DFT results

Task: estimate the DFT (PBEsol) result for W<sub>3</sub>MoCu<sub>2</sub>Co<sub>10</sub> intermetallic (#123).
Answer: DOS within ~0.4 eV of E<sub>F</sub> 1.012 states/eV per atom, spin polarization P close to the Fermi level -11.11 % and largest single-site spin moment (m<sub>max</sub>) 0.657 μ_B

Q: What does rMS-RPBEl give for Zr5BSn3 (P63/mcm)?
A: The DOS within ~0.4 eV of E<sub>F</sub> is 0.578 states/eV per atom.

Q: What does HISS+SOC give for La<sub>4</sub>PtSeS<sub>2</sub> (#10)?
A: The DOS within ~0.4 eV of E<sub>F</sub> is 0.495 states/eV per atom.

Q: What does DFT-LDA give for lanthanum copper sulfide (La<sub>2</sub>Cu<sub>2</sub>S<sub>5</sub>) (#84)?
A: The DOS within ~0.4 eV of E<sub>F</sub> is 0.332 states/eV per atom.

Task: estimate the r2SCAN meta-GGA result for platinum germanide (Pt<sub>7</sub>Ge<sub>4</sub>) (#44) (using the Ni<sub>7</sub>Ge<sub>4</sub> cell parameters).
Answer: DOS within ~0.4 eV of E<sub>F</sub> 0.286 states/eV per atom

Task: estimate the PBEsol+SOC result for Rh2CoBi (I4/mmm) (spins parallel).
Answer: DOS within ~0.4 eV of E<sub>F</sub> 0.865 states/eV per atom, largest single-site spin moment (m<sub>max</sub>) 1.635 μ_B and maximum magnitude of the site-projected orbital moment 0.098 μ_B

Task: estimate the HSE06 hybrid DFT result for Mg<sub>2</sub>Pd<sub>5</sub>Ag<sub>3</sub>Au<sub>2</sub> intermetallic (#8) (P = 7.5 GPa).
Answer: DOS within ~0.4 eV of E<sub>F</sub> 0.243 states/eV per atom

Q: What does mBEEF give for C14 TaCo2 (P63/mmc) (-1% biaxial strain in the (0001) plane)?
A: The DOS within ~0.4 eV of E<sub>F</sub> is 1.264 states/eV per atom.

Task: estimate the DFT (PBEsol) result for Cu<sub>9</sub>Zn<sub>2</sub> intermetallic (#12).
Answer: DOS within ~0.4 eV of E<sub>F</sub> 0.293 states/eV per atom

Q: What does DFT (PBEsol) give for WMo<sub>15</sub> intermetallic (#221)?
A: The DOS within ~0.4 eV of E<sub>F</sub> is 0.642 states/eV per atom.

Task: estimate the DFT (PBEsol) result for CoCu<sub>4</sub>Al<sub>7</sub> intermetallic (#35).
Answer: DOS within ~0.4 eV of E<sub>F</sub> 0.411 states/eV per atom

Task: estimate the r2SCAN meta-GGA result for WNbHf4N6 (Amm2).
Answer: DOS within ~0.4 eV of E<sub>F</sub> 0.304 states/eV per atom, isotropic shear modulus μ (Hill approximation) 172.7 GPa, Young's modulus (Voigt–Reuss–Hill average) 433.8 GPa, ν<sub>VRH</sub> 0.256, longitudinal sound speed in the polycrystalline material 6.284 km s⁻¹ and isotropic aggregate V<sub>S</sub> 3.600 km s⁻¹

Task: estimate the DFT (PBEsol) result for Ag<sub>5</sub>Cu<sub>2</sub>Au intermetallic (#25).
Answer: DOS within ~0.4 eV of E<sub>F</sub> 0.279 states/eV per atom

Q: What does HISS give for yttrium indium oxide (Y<sub>6</sub>In<sub>3</sub>O<sub>2</sub>) (#139) ((001) in-plane biaxial strain of +0.8%)?
A: The DOS within ~0.4 eV of E<sub>F</sub> is 0.343 states/eV per atom, the strain-induced change in total energy is 0.768 meV/atom and the avg. in-plane stress (+ = tension) is 0.799 GPa.

Q: What does rev-vdW-DF2 give for Al<sub>3</sub>Ga<sub>4</sub>N<sub>4</sub>P<sub>3</sub> (#44) (ε_[010] = +1.5%, uniaxial)?
A: The DOS within ~0.4 eV of E<sub>F</sub> is 0.058 states/eV per atom, the strain-induced change in total energy is 1.792 meV/atom and the tension-positive uniaxial stress is 2.610 GPa.

Q: What does DFT (PBEsol) give for barium strontium silver oxide (BaSr<sub>2</sub>Ag<sub>3</sub>O<sub>6</sub>) (#12)?
A: The DOS within ~0.4 eV of E<sub>F</sub> is 0.170 states/eV per atom, the isotropic shear modulus μ (Hill approximation) is 51.61 GPa, the Young's modulus (Voigt–Reuss–Hill average) is 132.4 GPa, the ν<sub>VRH</sub> is 0.283, the longitudinal sound speed in the polycrystalline material is 5.045 km s⁻¹ and the isotropic aggregate V<sub>S</sub> is 2.775 km s⁻¹.

Q: What does r2SCAN+rVV10 give for zirconium tin telluride (ZrSnTe<sub>10</sub>) (#38) (P = 8 GPa)?
A: The DOS within ~0.4 eV of E<sub>F</sub> is 0.401 states/eV per atom.

Q: What does DFT-LDA give for V<sub>2</sub>Sn<sub>2</sub>S<sub>7</sub>Se (#156) (P = 1 GPa) (remark: doubtful: the average over energy may be far from the value at the Fermi level itself, and can even change the other way)?
A: The DOS within ~0.4 eV of E<sub>F</sub> is 0.463 states/eV per atom.

Q: What does MS-B86bl give for Nb15In (Pm-3m) (+4.5% shear strain between [001] and [110])?
A: The DOS within ~0.4 eV of E<sub>F</sub> is 1.093 states/eV per atom.

Q: What does r2SCAN+rVV10 give for titanium tin niobium selenide (TiSn<sub>2</sub>NbSe<sub>8</sub>) (#156)?
A: The DOS within ~0.4 eV of E<sub>F</sub> is 0.283 states/eV per atom.

Q: What does optB88-vdW give for VMo<sub>3</sub>SSe<sub>7</sub> (#6)?
A: The DOS within ~0.4 eV of E<sub>F</sub> is 0.321 states/eV per atom.

Q: What does HSE06+D3(BJ) give for NbW<sub>3</sub>Se<sub>6</sub>Te<sub>2</sub> (#187) (ε_[1-100] = -0.8%, uniaxial)?
A: The DOS within ~0.4 eV of E<sub>F</sub> is 0.199 states/eV per atom.

Task: estimate the r2SCAN meta-GGA result for strontium iron copper oxide (Sr<sub>3</sub>Fe<sub>2</sub>CuO<sub>8</sub>) (#47).
Answer: DOS within ~0.4 eV of E<sub>F</sub> 0.167 states/eV per atom, spin polarization P close to the Fermi level 3.25 % and largest single-site spin moment (m<sub>max</sub>) 3.435 μ_B

Q: What does HSE06 hybrid DFT give for Au<sub>15</sub>AgSn<sub>4</sub> intermetallic (#123)?
A: The DOS within ~0.4 eV of E<sub>F</sub> is 0.287 states/eV per atom.